DFT results

the aqueous cleavage of the Si-O bond of SiF3-OAs(OH)2 (a cluster model of arsenic-doped oxide) by F⁻ (3 extra explicit H2O, [etchant] = 1 M, associative pathway) was studied in r²SCAN-D4/SMD//B3LYP-D4 (remark: this method missed its lab check), where its ΔG(INT3, adduct) vs. separated reactants at 25 °C equals -14.7 kJ mol⁻¹, its Gibbs free energy of the fourth transition state (Si-O bond cleavage) relative to the separated reactants at 25 °C equals -11.9 kJ mol⁻¹ and its Gibbs free energy of the product complex relative to the separated reactants at 25 °C equals -34.2 kJ mol⁻¹.
Within ωB97M-V/C-PCM//B3LYP-D4, the aqueous cleavage of the Hf-O bond of Hf(OH)3-OAl(OH)2(H2O) (a cluster model of doped or mixed HfO2) by H2O2 (keeping its O-O bond) (3 further explicit waters, etchant at 1 mol/L, a path on which the metal first binds the new group) (remark: this method missed its lab check; includes the metal's uptake of water; the metal may hold too few waters; forms with a further bridge, which can be much lower, were left out) is found to have a free energy of intermediate 3 with respect to the isolated reactants at 25 °C (bond not yet cleaved, metal bearing a new group other than water) of -108.5 kJ mol⁻¹, a Gibbs free energy of the fourth transition state (Hf-O bond cleavage) relative to the separated reactants at 25 °C of -49.5 kJ mol⁻¹ and a Gibbs free energy of the product complex relative to the separated reactants at 25 °C of -79.7 kJ mol⁻¹.